Simulation summary

Compound	Symmetry	System	Method	Remark	Result
pristine (110) facet of Ta	-	ordered monolayer of the carboxylic acid C5H10O2 (R-COOH → RCOO* + ½ H2, R = butyl), 3.72 molecules/nm², 2 per cell	r2SCAN+rVV10 on rev-vdW-DF2 geometries	not checked against measurements; a carboxylate has bent over, and binds through its carbon too	per-molecule reaction energy ΔEr (from the uncoated surface and gaseous reactant, ΔEr < 0 favorable) -4.11 eV
pristine (111) facet of Ir	-	ordered monolayer of the thiol C7H8S (R-SH → RS* + ½ H2, R = benzyl), 4.49 molecules/nm², 2 per cell	BEEF-vdW on rev-vdW-DF2 geometries	not checked against measurements; a thicker slab probably binds a little more strongly	per-molecule reaction energy ΔEr (from the uncoated surface and gaseous reactant, ΔEr < 0 favorable) -1.50 eV
hydroxylated (0001) surface of α-Al₂O₃ with OH coverages of 5.1 nm⁻² (terminal) and 5.1 nm⁻² (bridging)	-	surface O atom (bonded to 2 H and Al; donating an H bond to O; 0.3 Å below the adsorbate-free surface's top heavy atom) beside intact adsorbed EtOH, surface coverage 0.73 nm⁻²	PBEsol ΔSCF on r2SCAN+rVV10 geometries	a bond of the surface opens	EB(O 1s) (adsorbate-free surface E_vac = 0, calibrated to one experimental line) 539.61 eV; binding energy offset of the oxygen 1s photoemission peak from the substrate's own peak 3.10 eV
cubic Ag	#225	substitutional Pd (Ag site) at the 1/2⟨110⟩ dislocation of edge character, 1/2⟨110⟩(111) slip system, dislocation line along ⟨112⟩, one defect every 9.9 Å along the dislocation	RPBE on PBEsol geometries	the same calculation in r2SCAN missed its lab check	Eb to the dislocation, positive if attractive 0.03 eV
OSG network (SiCOH) of composition Si₂₂C₂₂O₃₃H₆₆ with as many CH3 groups as silicon atoms	-	reaction Si-CH3 + CH3OH → Si-OCH3 + CH4 of one molecule with one Si-CH3 bond, one bond chosen for a low TS, 1.84 Å long, coordination 3 O + 1 C at the attacked Si and 3 H + 1 Si at the leaving C, angles to the bond at that C 111°, 111°, 112°	r2SCAN on r2SCAN+rVV10 geometries	barely checked against measurements; the glass is a bond-switching model; probably about 0.2 eV too low, to judge by coupled cluster on molecules	ETS (vs. free gas + empty glass) 1.79 eV; activation energy relative to the molecule's lowest-energy state next to the bond 2.07 eV
Si–O bond scission in Si(OSiH₃)₂(CH₃)–OSiH₃ (low-k SiCOH cluster model) by H₃PO₄ together with H₃O⁺ in water	-	direct mechanism with no adduct intermediate, 3 additional explicit waters, preformed etchant complex at 1 mol/L	ωB97M-V/SMD//B3LYP-D4	this method missed its lab check	G_rel of the reactant complex (RC) at 25 °C, with the infinitely separated reactants set to zero 31.9 kJ mol⁻¹; ΔG(separated reactants → TS, 25 °C) for concerted Si–O bond formation and cleavage with 2 H transfers 79.0 kJ mol⁻¹; G(product complex) − G(separated reactants) at 25 °C 36.8 kJ mol⁻¹
wurtzite AlN	-	hafnium–calcium defect pair (HfAl–CaAl), charge -1, spin 1/2, about C1 symmetry, nucleus: Al with 4 N at 1.80 to 1.91 Å, 5.44 Å from the atom with the most spin	DD-PBE0 on HSE06 geometries	the isotropic part lacks core polarization	isotropic ²⁷Al HFCC 29.8 MHz; ²⁷Al anisotropic hyperfine constant b (A∥ = a + 2b) 1.21 MHz
In-Zn-O in the amorphous phase (In:Zn at. ratio 2:1)	-	O atom (bonded to 2 In and 2 Zn; 2.84 Å from the defect) at an O vacancy holding one H (charge +1; as H on metal; the missing O was bonded to 3 In and 1 Zn; nearest metals In at 2.1 Å, Zn at 2.4 Å, In at 2.6 Å, In at 2.7 Å and In at 3.0 Å)	LAK on r2SCAN geometries	such values missed their lab check; a learned potential made the glass; includes a lasting rearrangement of the glass	¹⁷O NMR quadrupolar coupling parameter C_Q -1.82 MHz